Computed values

| compound | space group | case | method | remark | result |
|---|---|---|---|---|---|
| UWB4 | Cmmm | Hf substituting for U, 1 in 4 | GGA-PBEsol | - | DOS within ~0.4 eV of EF 0.683 states/eV per atom |
| Li2S | P63/mmc | (11-20) surface, 3.9 Å film | PET-OMat-S (machine-learned potential) | - | surface energy per unit area 0.38 J/m^2 |
| (001)-oriented monoclinic Ni3In4 surface | #12 | 4.9 Å film | HSE | - | electron work function 4.20 eV |
| (100)-oriented tetragonal MgHg2Zn2Se5 surface | #119 | 4.2 Å film | r2SCAN+D4 | - | EA 3.79 eV |
| monoclinic HfZrSeTe3 | #8 | free-standing 2D crystal, 1 layer | r2SCAN+D3(BJ) | - | E_form -1.05 eV per atom |
| tetragonal Al2AsBi | #122 | neutral arsenic self-interstitial (As_i), 32-atom cell, from the pure elements | HSE | doubtful: it includes the strain energy of another functional's geometry | energy of formation 2.63 eV |
| trigonal FrAgGeF6 | #149 | neutral silver self-interstitial (Ag_i), 27-atom cell | TASK | - | total spin moment per cell 0.998 μB; maximum spin magnetic moment on a single atom 0.299 μB |
| (010)-oriented orthorhombic Mn3Fe2Co surface | #35 | 3.9 Å film | r²SCAN | - | surface energy per unit area 1.87 J/m^2 |
| (100)-oriented tetragonal Au4InSnSb2 surface | #139 | 5.6 Å film | HSE | - | calculated band gap 0.00 eV |
| Cu3Al2InSe6 | C2 | - | optB88-vdW | - | cell volume per atom 23.0 Å³/atom |
| (10-10)-oriented rhombohedral Ti3Rh4Au surface | #166 | 3.8 Å film | HSE | doubtful: it includes the strain energy of another functional's geometry | surface energy per unit area 2.10 J/m^2 |
| NaLiPo | P4/nmm | Sb substituting for Po, 1 in 8 | DD-RSH-CAM | - | calculated largest energy gap near the Fermi level 1.241 eV; calculated HOMO-LUMO gap 0.000 eV |
| (001)-oriented tetragonal TaPd2 surface | #139 | 12.5 Å film | HSEsol | - | electron work function 5.37 eV |
| HfTi3N4 | C2/m | Zr substituting for Ti (site 2 of 3), 1 in 18 | HSE12 | - | DOS within ~0.4 eV of EF 0.303 states/eV per atom |
| triclinic In4GaBAs6 | #1 | neutral vacancy on the indium sublattice (VIn) (site 3 of 4), 36-atom cell, from the pure elements | LDA | doubtful: it includes the strain energy of another functional's geometry | energy of formation 2.87 eV |
| rhombohedral Sc8As3PSe4 | #166 | boron dopant on a selenium site (BSe) (site 1 of 2), 1 in 8 | r²SCAN | - | DOS within ~0.4 eV of EF 0.308 states/eV per atom |
| orthorhombic Zr3NbC4 | #65 | boron dopant on a carbon site (BC) (next to 2 Nb and 4 Zr), 4.17% B | r2SCAN+SOC | - | DOS within ~0.4 eV of EF 0.211 states/eV per atom |
| Ba2BiSb3O8 | Cm | - | rev-vdW-DF2 | - | ρ 5.674 g/cm³; mean nearest-neighbour distance 2.100 Å; lattice parameter a 19.75 Å; unit-cell edge length b 4.318 Å; unit cell dimension c 6.782 Å; cell angle beta (conventional cell) 98.71 degrees |
| TiV2C2 | - | (11-20) film, about 7 Å thick (on the ordered crystal's own axes) | r²SCAN | - | DOS within ~0.2 eV of EF 0.628 states/eV per atom |
| trigonal NbWMoS6 | #156 | arsenic dopant on a sulfur site (AsS) (site 1 of 6), 1 in 24 | GFN1-xTB (tight binding) | doubtful: it relaxed to a cell whose proportions differ from the given one's by over 8% | DOS within ~0.4 eV of EF 0.408 states/eV per atom |
| (10-11)-oriented rhombohedral LaY4 surface | #166 | 9.2 Å film | r2SCAN+SOC | doubtful: it includes the strain energy of another functional's geometry | surface energy per unit area 1.06 J/m^2 |
| AuAgIn | - | (001) surface slab, about 9 Å thick, with Cu for the outermost Au | r²SCAN | doubtful | DOS within ~0.2 eV of EF 0.301 states/eV per atom |
| (11-20)-oriented rhombohedral RhNiCu2 surface | #166 | 7.7 Å film | GGA-PBEsol | - | electron work function 4.56 eV |
| (100)-oriented tetragonal Mg2ZrRh surface | #139 | 10.7 Å film | r2SCAN+SOC | - | DOS within ~0.2 eV of EF 0.693 states/eV per atom |